First-principles data

* hexagonal wurtzite Ga₀.₆₇Sc₀.₃₃N(0001) slab between the Ir-terminated (001) surfaces of two IrAl electrodes shorted together, 8 cation layers, cation-ordered alloy with the minority species in zigzag chains, CsCl-structured IrAl strained into lattice match with the film, sharp-interface monodomain model: r2SCAN+rVV10 (remark: not checked against measurements) out-of-plane zero-field polarization of the structure in the film's middle (counted from the layered hexagonal structure) 114.0 μC/cm², electric displacement field in the film's middle 113.4 μC/cm², out-of-plane strain in the film's middle (relative to the bulk at the same in-plane lattice) -0.2 %, mean out-of-plane polar cation-anion offset in the bulk 0.58 Å